LAK on r2SCAN geometries run on a-In-Zn-O (cation ratio In:Zn = 1:5), O atom (bonded to 4 Zn at 1.93 to 2.28 Å), melt-quench model no. 4, without defects (remark: such values missed their lab check; a learned potential made the glass) finished: ¹⁷O NMR quadrupolar coupling parameter C_Q = 0.86 MHz
r2SCAN on r2SCAN+rVV10 geometries run on pristine Ti(0001), surface Ti atom (bonded to 2 H and 9 Ti, and to C and N of the adsorbate; 0.3 Å above the adsorbate-free surface's top heavy atom; one of 2 alike) beside reacted SiMe3(NHSiMe3) (split into C6H12NSi2 (on Ti) and 7 × H (on Ti)), adsorbate coverage of 0.84 per nm² (remark: other products may be lower) finished: ground-state QTAIM charge of Ti = 1.08 e, Bader charge of Ti with the core hole (hole charge included) = 0.52 e
rev-vdW-DF2 run on adsorbate-free TiN(100), ordered monolayer of the phosphonic acid C11H23O3P (R-PO(OH)2 → RPO3H* + ½ H2, R = undec-10-enyl), packing density 3.74 molecules/nm², 1 per supercell (remark: this kind of calculation missed its lab check; such tilts were far too large) finished: tilt angle of the tails relative to the surface normal = 50 °
r2SCAN ΔSCF on r2SCAN+rVV10 geometries run on pristine Ru(0001), C atom (bonded to 3 H and C; C-C 1.50 Å; one of 2 alike) of intact adsorbed (3-aminopropyl)triethoxysilane, adsorbate coverage of 0.63 per nm² (remark: its lab check passed, but had no case like this) finished: C 1s core-level binding energy relative to E_F (calibrated against one experimental peak) = 285.10 eV